Calculated properties

Sb3AsO4F4 (P1)
functional: r2SCAN+D3(BJ)
calculated E_gap: 4.02 eV